{"compound": "the transition state of the gas-phase protolysis Ga(C2H5)2(CH3O) + CH3OH → Ga(C2H5)(CH3O)2 + C2H6", "system": "singlet path", "method": "ωB97X-D3(BJ)", "breaking gallium–carbon bond distance [angstrom]": 2.21, "breaking-bond Ga-C MBO": 0.56, "breaking hydrogen–oxygen bond distance [angstrom]": 1.23, "breaking-bond H-O MBO": 0.43, "Ga-O distance (forming bond) [angstrom]": 1.98, "Mayer bond order of the incipient Ga···O bond": 0.54}